{"formula": "single hydrogen atom at an oxygen vacancy site in amorphous In-Ga-Zn oxide, cation ratio In:Ga:Zn = 4:1:1", "case": "charge state 0, H–Ga bond 1.72 Å, H–In bonds 2.07 and 2.34 Å, shortest H–O distance 2.58 Å", "xc": "DFT (r2SCAN)", "remark": "a learned potential made the glass", "net Bader charge of H [e]": -0.49}
{"formula": "gas-phase reaction TaF4(OiPr) → TaF3(OiPr) + F", "xc": "a collision-limit estimate on r2SCAN-D4//PBE0-D3(BJ)", "remark": "not checked against measurements", "upper limit of log10 k∞ (k∞ in s⁻¹) at 200 °C": -47.7, "upper limit of log10 k∞ (k∞ in s⁻¹) at 300 °C": -36.3, "upper limit of log10 k∞ (k∞ in s⁻¹) at 400 °C": -28.4}
{"formula": "the reaction HCl* → Cl* + H* on Mo(110) precovered with 8.0 N per nm²", "case": "1.12 nm² cell", "xc": "harmonic transition-state theory on r2SCAN+rVV10//rev-vdW-DF2", "remark": "the same calculation in rev-vdW-DF2 missed its lab check on clean surfaces' barriers; an adsorbed state may be short-lived", "log10 of the forward rate coefficient in s⁻¹ at 200 °C": 7.0, "log10 of the forward rate coefficient in s⁻¹ at 300 °C": 7.9, "log10 of the forward rate coefficient in s⁻¹ at 400 °C": 8.5}
{"formula": "gaseous PtBr2(CO)2", "case": "name: dibromodicarbonylplatinum", "xc": "PBE0-D3(BJ)//ωB97X-D3(BJ)", "remark": "not checked against measurements", "IE_v [eV]": 9.41, "IP_ad [eV]": 9.09, "E(neutral) − E(anion) with both at the neutral equilibrium geometry [eV]": 1.25, "adiabatic electron affinity (AEA) [eV]": 2.02, "vertical detachment energy (VDE) of the anion [eV]": 2.96}
{"formula": "amorphous indium gallium zinc oxide with an atomic ratio of In:Ga:Zn = 1:3:6", "case": "Zn atom (neighbours O at 1.94, 1.96, 1.99 and 2.03 Å; H at 1.81 Å; nearest metal Zn at 2.84 Å; 1.81 Å from the defect) at interstitial H (charge 0; as H on metal; nearest metals Zn at 1.8 Å, Zn at 2.4 Å, Ga at 2.7 Å, Ga at 2.8 Å and In at 3.3 Å)", "xc": "DFT (r2SCAN)", "remark": "a learned potential made the glass; the structure isn't a minimum in HSE06; the isotropic part lacks core polarization; this form is never the stable one in HSE06", "isotropic ⁶⁷Zn hyperfine coupling constant [MHz]": -52.6, "⁶⁷Zn HFC tensor principal value of least magnitude [MHz]": -39.6, "intermediate-magnitude principal value of the ⁶⁷Zn hyperfine tensor [MHz]": -49.0, "zinc-67 principal hyperfine parameter A of largest magnitude [MHz]": -69.1}
{"formula": "BaAu2", "sg": "P6/mmm", "case": "cell and coordinates from the r²SCAN meta-GGA", "xc": "HSE06 + Boltzmann transport with a constant mean free path", "remark": "the same calculation in r2SCAN missed its lab check", "1/(e·abs(mean RH)) at 295 K [×10²² cm⁻³]": 0.872, "Hall mobility per nm of mean free path at 295 K [cm²/(V s)]": 3.02}
{"formula": "amorphous SiO2 with 4.1 OH per nm²", "case": "band of the rock of CH3 bonded to C (mixed with the Hf-N stretch of N bonded to two C and Hf; the 4th highest in wavenumber of 4 such; one mode per cell) at the reacting site after the step O-H* + Hf(NEtMe)4 → O-Hf(NEtMe)3* + HNEtMe, 1.5 nm² cell", "xc": "r2SCAN+rVV10", "remark": "such values missed their lab check in r2SCAN+rVV10; one small patch, and a learned potential made the glass; the product may have lower forms", "harmonic frequency [cm^-1]": 414, "harmonic wavenumber after deuteration (H → D) [cm^-1]": 365}
{"formula": "isolated neutral N–Cs diatomic system", "case": "lowest state found, impact parameter b = 0, vs. Ecm", "xc": "scalar-relativistic LDA", "remark": "not checked against measurements", "distance of closest approach at 1 eV [Å]": 1.612, "distance of closest approach at 3 eV [Å]": 1.510, "distance of closest approach at 10 eV [Å]": 1.343, "distance of closest approach at 30 eV [Å]": 1.152, "distance of closest approach at 100 eV [Å]": 0.916, "distance of closest approach at 300 eV [Å]": 0.679}
{"formula": "TiN", "sg": "Fm-3m", "case": "free-standing 0.37 nm thick (111) film, 3 atomic layers, both faces Ti-terminated", "xc": "PBEsol on rescaled r2SCAN geometries", "remark": "this method missed its lab check on elements' work functions", "workfunction ϕ [eV]": 4.61}
{"formula": "freestanding ZrO2 membrane with (110) faces and 8 cation layers, derived from the polar oIII polymorph (Pca2_1)", "case": "[001] polar axis, added O coverage of 1 per 37 Å² on each face, bound as peroxide", "xc": "HSE06 on r2SCAN+rVV10 geometries", "remark": "this method missed its lab check; the k-mesh can miss a band edge", "ionisation energy I from bulk Ev (mean of top and bottom faces) [eV]": 7.34}
{"formula": "amorphous Si3N4 with 4.3 NH2 and 4.3 NH per 100 Å² of surface", "case": "bis(acetylacetonato)dioxomolybdenum adsorbed, 2.33 nm² supercell", "xc": "rev-vdW-DF2//r2SCAN+rVV10", "remark": "not checked against measurements; one patch of a glass that a learned potential made; the slab has a lower form", "adsorption energy of the intact molecule, negative when bound [eV]": -1.01}
{"formula": "Ca3Ir4Si4", "sg": "I-43m", "case": "cell and coordinates from the r²SCAN meta-GGA", "xc": "DFT-PBEsol", "Sharvin conductance per unit area through the (001) plane [×10¹⁵ S/m²]": 0.216, "Sharvin conductance per unit area through the (110) plane [×10¹⁵ S/m²]": 0.221, "Sharvin conductance per unit area through the (111) plane [×10¹⁵ S/m²]": 0.228}
{"formula": "C", "sg": "Fd-3m", "case": "Ni on C's site, net spin 0 μB at charge +2 and 1 μB at charge +1", "xc": "DFT (r2SCAN)", "remark": "the carrier changes its orbital on the way; such barriers missed their lab check, and real ones can be far lower", "hole capture barrier Eb (classical, CCD, initial charge state q = +1) [eV]": 0.03, "Marcus barrier height for hole trapping at the defect with charge +1 [eV]": 0.03}
{"formula": "Rh (fcc) sigma-9 (221)[1-10] symmetric tilt boundary containing Si", "case": "interstitial site of lowest energy, 1 impurity atom per 0.87 nm²", "xc": "DFT (r2SCAN)", "remark": "this method missed its lab check", "ΔE_seg (bulk Rh substitutional reference, negative = exothermic segregation) [eV]": -0.52}
{"formula": "(Sc + Sb)-doped rutile TiO2 (8-f.u. cell, Ti sites substituted with 4 Sc and 4 Sb)", "case": "lowest arrangement found, stress-free, space group Cmmm", "xc": "r2SCAN+rVV10", "remark": "not checked against measurements", "calculated Eg [eV]": 2.31}
{"formula": "W(110), with half a layer of O in threefold hollows (2×1)", "case": "reaction H2 → H* + H* (on the surface's metal atoms), 1.13 nm² cell", "xc": "rev-vdW-DF2//r2SCAN+rVV10", "remark": "not checked against measurements", "ΔE_rxn (separated reactants → adsorbed products) [eV]": -0.89}